Calculations on P<sub>3</sub>Cl<sub>14</sub>Br [I4/m] with MACE-MPA-0+D3(BJ) (machine-learned potential) yield a formation energy of -0.8 eV per atom.
Calculations on Ti<sub>3</sub>PtSi<sub>4</sub> [Pm] with r2SCAN meta-GGA yield a formation energy of -0.6 eV per atom.
With BLYP, we obtain for Fe6Cu3PdIr2 [P4/mmm] (remark: doubtful: it includes the strain energy of another functional's geometry) a formation energy of 0.1 eV per atom.
Calculations on Ti<sub>2</sub>RhNi<sub>8</sub> [C2/m] with HSE06 hybrid DFT (remark: doubtful: it includes the strain energy of another functional's geometry) yield a formation energy of -0.2 eV per atom.
Calculations on BaLaCuS2Se [Cmcm] with BEEF-vdW (remark: doubtful: it includes the strain energy of another functional's geometry) yield a formation energy of -1.8 eV per atom.
Calculations on HfSnPtS<sub>6</sub> [P3m1] with HSE06+D3(BJ) (remark: doubtful: it includes the strain energy of another functional's geometry) yield a formation energy of -1.0 eV per atom.
With PET-OMat-S (machine-learned potential), we obtain for Ru4Ni [Immm] a formation energy of 0.1 eV per atom.
With PET-MAD-S 1.6 (machine-learned potential), we obtain for InB<sub>4</sub>P<sub>2</sub>As<sub>3</sub> [Imm2] a formation energy of -0.1 eV per atom.
With DFT-LDA, we obtain for Ga<sub>4</sub>B<sub>2</sub>As<sub>5</sub>Sb [P3m1] a formation energy of 0.0 eV per atom.
Calculations on InZrN<sub>2</sub> [P4/mmm] with PET-OMat-S (machine-learned potential) yield a formation energy of -0.6 eV per atom.
With DFT (PBEsol), we obtain for C<sub>6</sub>H<sub>12</sub>N<sub>2</sub>O<sub>4</sub>Sn [C2/c] (remark: doubtful: it includes the strain energy of another functional's geometry) a formation energy of -0.5 eV per atom.
Calculations on HgSnBi<sub>2</sub> [Pm-3m] with PET-OMat-S (machine-learned potential) yield a formation energy of 0.1 eV per atom.
With DFT (PBEsol), we obtain for Sn<sub>3</sub>Sc<sub>2</sub>Se<sub>6</sub> [P-31m] a formation energy of -0.9 eV per atom.
Calculations on TaMnRh<sub>6</sub> [P4/mmm] with MACE-MPA-0 (machine-learned potential) yield a formation energy of -0.4 eV per atom.
With r2SCAN meta-GGA, we obtain for Sc<sub>5</sub>S<sub>6</sub> [C2/m] a formation energy of -2.2 eV per atom.
Calculations on Mg<sub>3</sub>SiO [Imma] with DFT-LDA (remark: doubtful: it includes the strain energy of another functional's geometry) yield a formation energy of -1.2 eV per atom.
With r2SCAN meta-GGA, we obtain for AlPt2Cu5 [C2/m] (remark: doubtful: it includes the strain energy of another functional's geometry) a formation energy of -0.3 eV per atom.
Calculations on Fe6GaGe [P4/mmm] with MACE-MPA-0 (machine-learned potential) yield a formation energy of -0.1 eV per atom.
Calculations on C<sub>18</sub>H<sub>10</sub>Cl<sub>2</sub>Bi<sub>2</sub> [P2<sub>1</sub>/c] with rVV10 yield a formation energy of 0.1 eV per atom.
With vdW-DF-cx, we obtain for SnMo<sub>3</sub>S<sub>2</sub>Se<sub>6</sub> [P3m1] (remark: doubtful: it includes the strain energy of another functional's geometry) a formation energy of -0.5 eV per atom.
With PET-MAD-S 1.6 (machine-learned potential), we obtain for CaZnSeTe [R3m] a formation energy of -1.1 eV per atom.
With DFT-LDA, we obtain for C<sub>28</sub>H<sub>26</sub>Pb<sub>2</sub> [P-1] (remark: doubtful: it includes the strain energy of another functional's geometry) a formation energy of 0.1 eV per atom.
With rev-vdW-DF2, we obtain for LuClAt2 [R3m] a formation energy of -1.5 eV per atom.
Calculations on ZnNbF<sub>6</sub> [Fm-3m] with r2SCAN meta-GGA yield a formation energy of -2.9 eV per atom.
With r2SCAN+rVV10, we obtain for α-germanium(II) sulfide a formation energy of -0.3 eV per atom. As measured, GeS (Pnma) has a formation enthalpy of -69 kJ/mol (orthorhombic).
Calculations on V<sub>3</sub>Co<sub>2</sub> [C2/c] with HSE06 hybrid DFT yield a formation energy of 0.3 eV per atom.
Calculations on ScZrP<sub>2</sub> [R-3m] with RPA@r2SCAN (remark: doubtful: it includes the strain energy of another functional's geometry) yield a formation energy of -1.6 eV per atom.
Calculations on SnH4 [I-43m] with rev-vdW-DF2 yield a formation energy of 0.3 eV per atom.
With DFT (PBEsol), we obtain for In<sub>5</sub>AlN<sub>4</sub>Sb<sub>2</sub> [Pmm2] a formation energy of 0.0 eV per atom.
Calculations on CdHgZn<sub>3</sub>Te<sub>5</sub> [R3m] with DFT-LDA yield a formation energy of -0.2 eV per atom.
Calculations on MoZrVTe6 [Cm] with r2SCAN+rVV10 yield a formation energy of -0.5 eV per atom.
With DFT-LDA, we obtain for Ru3Ge [Fm-3m] a formation energy of 0.2 eV per atom.